Simulation summary

YBO2Se [Cmc21] by AM05 => atomic volume 19.2 Å³ per atom
VB₃ [R3̄m, rhombohedral] by r2SCAN meta-GGA => density of states N(E) averaged over approximately EF ± 0.2 eV 0.152 states/eV per atom
V2PdAsS4 [P312] by DFT (PBEsol) => ΔEf -0.77 eV per atom
Ba₂IrPtS₆ [Fm3̄m, cubic] by HSEsol (remark: doubtful) => density of states N(E) averaged over approximately EF ± 0.2 eV 0.845 states/eV per atom